First-principles data

* FeNi3, (111)-oriented film, around 8 angstroms thick, outermost nickel swapped out for platinum: DFT (r2SCAN) (remark: doubtful) spin polarisation of the electronic states near the Fermi level -48.75 %